1. Be2Zn2STe3 (R3m): HSE06 hybrid DFT volume 23.3 Å³/atom
2. VCu2 (Cmcm): RPA@r2SCAN formation energy 0.15 eV/atom